Task: estimate the transition-state theory on rev-vdW-DF2//r2SCAN+rVV10 result for HfCl4 adsorbed on a full inhibitor layer of 1,3-dimethylimidazol-2-ylidene (bound by IMe + H* → C5H9N2*; 0.8 per nm²) on amorphous HfO2 with 6.7 OH per nm² (1.19 nm² cell) (remark: not checked against measurements; one patch of a glass that a learned potential made; with estimated vibrations).
Answer: Arrhenius parameter Ea of molecular desorption at 250 °C 2.80 eV, common logarithm of k_des in s⁻¹ for the molecularly adsorbed species leaving intact at 150 °C -15.2, common logarithm of k_des in s⁻¹ for the molecularly adsorbed species leaving intact at 250 °C -8.8 and common logarithm of k_des in s⁻¹ for the molecularly adsorbed species leaving intact at 350 °C -4.4

Q: What does transition-state theory on rev-vdW-DF2//r2SCAN+rVV10 give for H2 adsorbed on a full inhibitor layer of CF3COOH (bound by CF3COOH → C2O2F3* + ½ H2; 5.6 per nm²) on bare TiN(100) (1.78 nm² cell) (remark: r2SCAN+rVV10 missed its lab check on layers' densities and losses)?
A: The common logarithm of k_des in s⁻¹ for the molecularly adsorbed species leaving intact at 150 °C is 11.7, the common logarithm of k_des in s⁻¹ for the molecularly adsorbed species leaving intact at 250 °C is 11.6, the common logarithm of k_des in s⁻¹ for the molecularly adsorbed species leaving intact at 350 °C is 11.5 and the common logarithm of k_des in s⁻¹ for the molecularly adsorbed species leaving intact at 450 °C is 11.4.

Task: estimate the transition-state theory on optB88-vdW//r2SCAN+rVV10 result for tetrakis(dimethylamido)zirconium adsorbed on a full inhibitor layer of aniline (bound by aniline → C6H6N* + ½ H2; 2.7 per nm²), less one molecule per cell, on clean W(110) (1.48 nm² cell, gas at 10 Pa) (remark: not checked against measurements; its electronic state is in doubt; with estimated vibrations).
Answer: log10 θ_mol,eq (fractional, non-reactive) at 250 °C -5.0

Q: What does RPBE//r2SCAN+rVV10 give for H2 adsorbed on a full inhibitor layer of methanethiol (bound by MeSH → CH3S* + ½ H2; 6.3 per nm²) on bare Ru(0001) (1.57 nm² cell) (remark: r2SCAN+rVV10 missed its lab check on layers' densities and losses)?
A: The adsorption energy for molecular (undissociated) adsorption, negative if favorable is 0.14 eV.

Task: estimate the optB88-vdW//r2SCAN+rVV10 result for the reaction O-[C10H23Si]* + MoO2Cl2 → O-MoOCl2(O[C10H23Si])* at a full inhibitor layer of (dimethylamino)dimethyl(octyl)silane (bound by SiMe2(nOct)(NMe2) + H* → SiC10H23* + C2H7N; 2.8 per nm²), less one molecule per cell, on a-SiO₂ with a surface OH coverage of 4.1 per nm² (1.45 nm² cell) (remark: not checked against measurements; one patch of a glass that a learned potential made; the reference layer relaxed to a lower form; the slab has a lower form).
Answer: ΔE‡ relative to the separated reactants 0.98 eV, barrier height measured from the adsorbed state 1.71 eV and reaction energy with the products still adsorbed, referenced to the separated reactants -0.41 eV